Calculated properties

G0W0@ωB97X-D3(BJ)//ωB97X-D3(BJ) predicts that gaseous Cu(MeCp)2 (name: bis(methylcyclopentadienyl)copper) (remark: not checked against measurements) has a vertical ionization energy from occupied level 31 (counted from the HOMO, degenerate levels as one) of 17.3 eV, a vertical ionization energy from occupied level 32 (counted from the HOMO, degenerate levels as one) of 17.8 eV, a vertical ionization energy from occupied level 33 (counted from the HOMO, degenerate levels as one) of 21.0 eV, a vertical ionization energy from occupied level 34 (counted from the HOMO, degenerate levels as one) of 22.1 eV, a vertical ionization energy from occupied level 35 (counted from the HOMO, degenerate levels as one) of 23.6 eV and a vertical ionization energy from occupied level 36 (counted from the HOMO, degenerate levels as one) of 26.5 eV.